(20-23) grain boundary in Ru with interstitial O at site 3
functional: r2SCAN (on a learned potential's structure, grain ang: 16, mesh ang: 32, relaxed ang: 12)
grain boundary segregation energy per defect: -1.07 eV

a Σ5(210) grain boundary in Ir with S in hole 1
functional: r2SCAN (on a learned potential's structure, mesh ang: 32, spin orbit: True)
grain boundary segregation energy per defect: -1.66 eV
specific grain-boundary energy: 0.0400 J m-2